DFT results

## monoclinic HfO2, N-for-O substitution complexed with a Ti-for-Hf substitution (NO–TiHf), charge +2, spin 1/2, on the O site with 3 Hf at a mean 2.08 Å, about C1 symmetry, nucleus: Hf with 7 O at 2.02 to 2.25 Å, 3.04 Å from the atom with the most spin
PBEsol on HSE06 geometries results
remark: hardly checked against measurements for such a metal; the isotropic part lacks core polarization
¹⁷⁷Hf isotropic hyperfine parameter a_iso: 32.9 MHz
¹⁷⁷Hf anisotropic hyperfine parameter b (A∥ = a + 2b): 3.30 MHz